{"formula": "InGaZnO4 (amorphous, low density, 5.53 g/cm³)", "case": "O atom (of a hydroxyl; neighbours Zn at 1.96 Å (which has 5 O), In at 2.14 Å (5 O); H at 0.987 Å; 0.99 Å from the defect) at interstitial H (charge -1; as a hydroxyl; nearest metals Zn at 2.3 Å, In at 2.6 Å, Zn at 2.9 Å, In at 2.9 Å and Ga at 2.9 Å)", "xc": "HSE06 on r²SCAN geometries", "remark": "such values missed their lab check; a learned potential made the glass; metals trap two of the electrons, and in HSE06 such forms are almost never as stable as charge +1", "¹⁷O quadrupolar coupling constant C_Q [MHz]": -5.18, "electric field gradient asymmetry parameter": 0.76}